DFT results

With optB88-vdW, we obtain for LaPd2Si in R-3m a formation energy of -0.77 eV/atom.

Calculations on Ni2SnPbO6 in R3 with optPBE-vdW yield a formation energy of -1.15 eV/atom.

Calculations on NbPSe in Immm with SevenNet-0 (machine-learned potential) yield a formation energy of -0.77 eV/atom.

Calculations on Ga4AlP2BiSb2 in Cm with HSE06 yield a formation energy of -0.28 eV/atom.

With optB88-vdW, we obtain for TiPt5P in P4/mmm a formation energy of -0.65 eV/atom.

With PET-OMAD-S (machine-learned potential), we obtain for Sc4CS3 in I4/mmm a formation energy of -1.70 eV/atom.

With r²SCAN, we obtain for CaSiPAs in I212121 a formation energy of -0.74 eV/atom.

With SG4, we obtain for BaBi in P-6m2 a formation energy of -0.84 eV/atom.

Calculations on SrCaPtAu in F-43m with HSE06 yield a formation energy of -0.75 eV/atom.

Calculations on Sn2Ge2S2TeSe in Pm with LDA yield a formation energy of -0.30 eV/atom.

Calculations on V5RuSi2 in P-4m2 with r²SCAN yield a formation energy of -0.63 eV/atom.

With HSE06, we obtain for InGa3Sb4 in Cm a formation energy of -0.23 eV/atom.